Simulation summary

[r2SCAN] yttrium silver sulfide (YAgS2) in P2/m: mean distance from Ag to its 5 nearest neighbours = 2.713 Å
[r2SCAN] silver lithium zirconium oxide (Ag2Li2ZrO4) in C2/m: mean distance from Ag to its 5 nearest neighbours = 2.525 Å
[r2SCAN] barium copper silver germanide (Ba2CuAgGe6) in Amm2: mean distance from Ag to its 5 nearest neighbours = 2.676 Å